Task: estimate the r2SCAN + transition-state theory result for chlorine interstitial (Cl_i) in low-density amorphous InGaZnO₄, density 5.24 g/cc (mean over sites) (remark: a learned potential made the glass; not checked against measurements; a lower hop is often missed; one hop doesn't show how mobile it is; leaves out hops that are too fast for the theory, which lowers the mean).
Answer: log₁₀(k/s⁻¹) for the lowest-barrier Cl hop to another site, q = -1, 100 °C 3.1, log₁₀(k/s⁻¹) for the lowest-barrier Cl hop to another site, q = -1, 250 °C 5.8 and log₁₀(k/s⁻¹) for the lowest-barrier Cl hop to another site, q = -1, 400 °C 7.3